Compound; Case; Method; Remark; Result
Si–H bond cleavage in Si(SiH3)3-H (Si cluster model) by H2O in aqueous solution; pure water, 6 explicit water molecules added, direct reaction, no adduct formed; r²SCAN-D4/SMD//B3LYP-D4; this method missed its lab check; "Gibbs energy of the reactant complex relative to the separated reactants (25 °C) 21.7 kJ/mol; Gibbs energy of the transition state relative to the separated reactants (Si-O forms, Si-H breaks and 4 H transfers, 25 °C) 127.9 kJ/mol; Gibbs energy of the product complex relative to the separated reactants (25 °C) -20.3 kJ/mol"
aqueous equilibrium [B(OH)4]⁻ + C6H8O7 ⇌ [B(C6H5O7)(OH)]⁻ + 3 H2O; ligand, in any protonation state: citrate; ωB97M-V/C-PCM//B3LYP-D4 with no outer waters; not checked against measurements, and ωB97M-V/SMD's mean absolute error on binding constants is 9.3 log units; log10 of the equilibrium constant at 25 °C 18.5
amorphous In-Ga-Zn-O (In:Ga:Zn = 1:3:6); "O atom (bonded to 1 Ga and 2 Zn; to 1 Ga and 3 Zn without the defect; 2.10 Å from the defect) at an O vacancy (charge +2; the missing O was bonded to 1 Ga and 2 Zn; nearest metals Zn at 2.3 Å, Zn at 2.4 Å, Zn at 2.9 Å, Ga at 3.0 Å and Ga at 3.1 Å)"; r²SCAN; "not checked against measurements; a learned potential made the glass; includes a lasting rearrangement of the glass; without the cell's charged background, about 0.2 eV higher per unit of positive charge; with the core hole its sign may differ"; "initial-state O 1s binding-energy shift (relative to its element's mean in the defect-free film) 0.01 eV; initial-state O 1s binding-energy shift (relative to the same atom without the defect) -0.29 eV"
OH-terminated α-cristobalite SiO2(101) with 4.9 single Si-OH groups per nm²; "band of the O-H stretch of weakly hydrogen-bonded OH bonded to Si (the higher in wavenumber of 2 such; one mode per cell) at the reacting site before the step O-HfI3* + H2S → O-HfI2(SH)* + HI (earlier: HfI4 binds at O-H and loses I as HI), 1.6 nm² surface cell"; PBEsol; not checked against measurements; infrared intensity (per cell, field normal to the surface) 1.1 km/mol
amorphous-phase In2O3; reaction In-O + HBr → In-Br + H-O of one molecule with one In-O bond, representative In–O bond of 2.24 Å, attacked In 6-coordinated by O, leaving O bonded to 4 In at 90°, 110° and 167° to the bond, product state; r²SCAN+rVV10; "a learned potential made the glass; other bonds change too; the molecule falls apart with no barrier"; "Bader charge of the attacked In 1.86 e; Bader charge of the leaving O -1.30 e; Bader charge of the molecule's Br -0.58 e; Bader charge of the transferred H 0.59 e"
vapor-phase ligand metathesis of RuOF4 with SiCl4 giving RuOClF3 and SiCl3F; -; transition-state theory with Eckart tunneling on PW6B95-D3(BJ)//ωB97X-D3(BJ); not checked against measurements; "log10 of the rate constant in cm³ molecule⁻¹ s⁻¹ (100 °C, high-pressure limit) -22.8; log10 of the rate constant in cm³ molecule⁻¹ s⁻¹ (200 °C, high-pressure limit) -21.1; log10 of the rate constant in cm³ molecule⁻¹ s⁻¹ (300 °C, high-pressure limit) -20.0; log10 of the rate constant in cm³ molecule⁻¹ s⁻¹ (400 °C, high-pressure limit) -19.1"
elementary step Mo(N(CH3)2)4* → Mo(CH3NCH2)(N(CH3)2)3* + H* on the Al-covered Mo(321) surface (5.4 Al atoms nm⁻²); supercell area of 1.67 nm²; RPBE//rev-vdW-DF2; -; energy of the transition state relative to the gas-phase reactant 0.64 eV
diffusion of the interstitial H along the coincidence interface of Si-terminated CoSi2(111) with Ta-terminated WC-type TaN(0001); matched at 7:12 surface cells, rotated by 10.9°, TaN strained by -2.2% and -2.2%; PBEsol; "the same calculation in r2SCAN missed its lab check; an idealized interface"; segregation energy from the same defect in bulk CoSi2 (negative if bound) -1.14 eV
monoclinic gallium oxide; Mg_Ga–Sn_Ga complex, charge +1, spin 1/2, on the Ga site with 6 O at a mean 2.00 Å and the Ga site with 6 O at a mean 2.00 Å, about C1 symmetry, nucleus: Sn with 6 O at 1.99 to 2.11 Å, part of the defect, 4.82 Å from the atom with the most spin; HSE06; the isotropic part lacks core polarization; "isotropic ¹¹⁹Sn hyperfine coupling a 1.39 MHz; axial ¹¹⁹Sn hyperfine coupling b (A∥ = a + 2b) -0.21 MHz"
SiO2 on Si0.5Ge0.5(001) strained to Si; Si dangling bond (backed by two Si and one Ge, a centre of the Pb family) near the interface, 0.9 Å into the Si0.5Ge0.5 from interface 1, total charge 0, reaction: Si-H → H in one of that atom's back bonds; HSE06 + transition-state theory with a kT/h prefactor; "one path at one site in one model; this method missed its lab check"; "log10 of the zero-point-corrected forward rate per second (at 125 °C) -9.2; log10 of the zero-point-corrected forward rate per second (at 400 °C) 0.1"
CH3* → CH2* + H* on the Mo/Si-terminated (110) surface of tetragonal MoSi2; -; harmonic transition-state theory on RPBE//rev-vdW-DF2; -; "log10 of the forward rate constant in s⁻¹ (200 °C) 8.3; log10 of the forward rate constant in s⁻¹ (300 °C) 9.2; log10 of the forward rate constant in s⁻¹ (400 °C) 9.8; log10 of the backward rate constant in s⁻¹ (300 °C, per site at unit coverages) 8.2"
Ru(Me-amd)2(CO)2 adsorbed on Ru(0001) precovered with 1.3 Me-amd per nm²; 1.59 nm² cell, Me-amd: N,N'-dimethylacetamidinate; rev-vdW-DF2; "this method missed its lab check on clean surfaces; the search may have missed a lower arrangement of the layer"; "adsorption energy (negative if bound) -4.25 eV; change in adsorption energy from the clean surface (positive if weaker) 0.47 eV"